Calculated properties

MACE-MPA-0 (machine-learned potential) predicts that W substituting for Pu in PuH2 in Fm-3m (1 in 8) (remark: not the ground state) has a substitution energy of 2.36 eV.
rev-vdW-DF2 predicts that Al_Cd in tetragonal CdBa2 in I4/mmm (substituted fraction x = 1/9) (remark: doubtful: it includes the strain energy of another functional's geometry) has a substitution energy of 0.35 eV.
HSE06 gives Tl_Sn (site 1 of 5) in triclinic Sn5Ge2Si5 in P1 (substituted fraction x = 1/10) (remark: doubtful: it includes the strain energy of another functional's geometry) a substitution energy of 0.98 eV.
r2SCAN gives Ni_Co (14-fold site) in tetragonal Co3ZrHf2 in P4/mmm (substituted fraction x = 1/12) a substitution energy of 0.18 eV.
PBEsol gives Cd_Ga (site 2 of 2) in rhombohedral AlGa2B2As5 in R3m (substituted fraction x = 1/6) a substitution energy of 1.26 eV.
SevenNet-l3i5 (machine-learned potential) predicts that Fe_Mo in trigonal MoN in P3m1 (substituted fraction x = 1/18) has a substitution energy of 0.47 eV.
r2SCAN predicts that Sb_V in trigonal Pt2VS6 in P-3m1 (substituted fraction x = 1/4) (remark: doubtful: it includes the strain energy of another functional's geometry) has a substitution energy of 1.91 eV.
LDA gives Si_Ge (3-fold site) in monoclinic Co2La3Ge4 in C2/m (substituted fraction x = 1/12) (remark: doubtful: it includes the strain energy of another functional's geometry) a substitution energy of -0.12 eV.
PBEsol gives Cd_In in tetragonal InZn2AgTe4 in I-42m (substituted fraction x = 1/4) a substitution energy of 0.36 eV.
r²SCAN+rVV10 gives P_O in monoclinic AuLi5O4 in C2/m (substituted fraction x = 1/16) a substitution energy of 5.42 eV.
LDA predicts that N_S (8-fold site) in hexagonal HgRb6S4 in P63mc (substituted fraction x = 1/16) (remark: doubtful: it includes the strain energy of another functional's geometry) has a substitution energy of 4.53 eV.
HSE06 gives Rh_Co in Heusler FeCo2Si (substituted fraction x = 1/16) (remark: doubtful: it includes the strain energy of another functional's geometry) a substitution energy of -0.61 eV.
HSE06 gives Pb_Cu in orthorhombic CuLaCaSe2Te in Cmcm (substituted fraction x = 1/6) (remark: doubtful: it includes the strain energy of another functional's geometry) a substitution energy of 2.88 eV.
LDA predicts that Au_K in hexagonal LaKO2 in P63/mmc (substituted fraction x = 1/8) (remark: doubtful: it includes the strain energy of another functional's geometry) has a substitution energy of 3.02 eV.
PET-MAD-S 1.6 (machine-learned potential) predicts that Te_S (site 7 of 7) in trigonal ReW3S7Se in P3m1 (substituted fraction x = 1/21) (remark: doubtful: it includes the strain energy of another functional's geometry) has a substitution energy of 1.51 eV.
PET-OMat-S (machine-learned potential) gives Fe substituting for Rh in ScRh2Ni in P4/mmm (1 in 16) a substitution energy of 0.78 eV.